{"formula": "AlB2-type LuSi2", "xc": "r2SCAN+rVV10", "width of the hyperbolic range of photon energy [eV]": 0.00, "chroma C*": 3, "lightness L*": 87, "redness a*": 0.00, "yellowness b*": 3, "least plasma energy over polarisations [eV]": 5.87}
{"formula": "PRhTa", "sg": "Pnma", "xc": "r2SCAN", "width of the hyperbolic range of photon energy [eV]": 0.00, "chroma C*": 3, "lightness L*": 77, "redness a*": 1, "yellowness b*": 2, "least plasma energy over polarisations [eV]": 3.07}
{"formula": "BaGe2", "sg": "Fd-3m", "xc": "r2SCAN", "width of the hyperbolic range of photon energy [eV]": 0.00, "chroma C*": 10, "lightness L*": 82, "redness a*": 1, "yellowness b*": 10, "least plasma energy over polarisations [eV]": 4.83}
{"formula": "AlLiMgPt", "sg": "F-43m", "xc": "r2SCAN", "width of the hyperbolic range of photon energy [eV]": 0.00, "chroma C*": 36, "lightness L*": 91, "redness a*": -6, "yellowness b*": 36, "least plasma energy over polarisations [eV]": 7.64}
{"formula": "CuPt3Sc2Zr2", "sg": "Pn-3m", "xc": "r2SCAN", "width of the hyperbolic range of photon energy [eV]": 0.00, "chroma C*": 28, "lightness L*": 76, "redness a*": 3, "yellowness b*": 28, "least plasma energy over polarisations [eV]": 4.84}
{"formula": "Pd2PoSn", "sg": "P-6m2", "xc": "r2SCAN", "width of the hyperbolic range of photon energy [eV]": 0.00, "chroma C*": 9, "lightness L*": 84, "redness a*": -3, "yellowness b*": 8, "least plasma energy over polarisations [eV]": 5.05}
{"formula": "ScAu", "sg": "Pm-3m", "xc": "r2SCAN", "width of the hyperbolic range of photon energy [eV]": 0.00, "chroma C*": 19, "lightness L*": 63, "redness a*": 18, "yellowness b*": 7, "least plasma energy over polarisations [eV]": 5.91}
{"formula": "AgTe2", "sg": "P-3m1", "xc": "r2SCAN+rVV10", "width of the hyperbolic range of photon energy [eV]": 0.00, "chroma C*": 2, "lightness L*": 92, "redness a*": -2, "yellowness b*": 1, "least plasma energy over polarisations [eV]": 4.59}
{"formula": "Li6Au3In2Sb", "sg": "I-4m2", "xc": "r2SCAN", "width of the hyperbolic range of photon energy [eV]": 0.00, "chroma C*": 27, "lightness L*": 73, "redness a*": 22, "yellowness b*": 16, "least plasma energy over polarisations [eV]": 4.97}
{"formula": "CaIn6Sn", "sg": "Fm-3m", "xc": "r2SCAN", "width of the hyperbolic range of photon energy [eV]": 0.00, "chroma C*": 1, "lightness L*": 95, "redness a*": -1, "yellowness b*": 1, "least plasma energy over polarisations [eV]": 6.68}
{"formula": "1T-RhTe2", "sg": "P-3m1", "xc": "r2SCAN+rVV10", "width of the hyperbolic range of photon energy [eV]": 0.00, "chroma C*": 1, "lightness L*": 79, "redness a*": -1, "yellowness b*": -1, "least plasma energy over polarisations [eV]": 4.31}
{"formula": "BNaPt3", "sg": "P6/mmm", "xc": "r2SCAN", "width of the hyperbolic range of photon energy [eV]": 0.00, "chroma C*": 1, "lightness L*": 82, "redness a*": 1, "yellowness b*": 1, "least plasma energy over polarisations [eV]": 5.21}
{"formula": "AlLi2Pd2", "sg": "R-3m", "xc": "r2SCAN", "width of the hyperbolic range of photon energy [eV]": 0.00, "chroma C*": 5, "lightness L*": 83, "redness a*": 1, "yellowness b*": 5, "least plasma energy over polarisations [eV]": 5.82}
{"formula": "Cs2TlPo6", "sg": "I4/mmm", "xc": "r2SCAN+rVV10", "width of the hyperbolic range of photon energy [eV]": 2.78, "chroma C*": 7, "lightness L*": 86, "redness a*": -2, "yellowness b*": 7, "least plasma energy over polarisations [eV]": 0.32}
{"formula": "ScNbNi2P16", "sg": "P312", "xc": "r2SCAN", "width of the hyperbolic range of photon energy [eV]": 0.00, "chroma C*": 3, "lightness L*": 73, "redness a*": 2, "yellowness b*": -2, "least plasma energy over polarisations [eV]": 1.32}
{"formula": "AlSiSr", "sg": "P-6m2", "xc": "r2SCAN", "width of the hyperbolic range of photon energy [eV]": 0.12, "chroma C*": 7, "lightness L*": 67, "redness a*": -7, "yellowness b*": -3, "least plasma energy over polarisations [eV]": 3.23}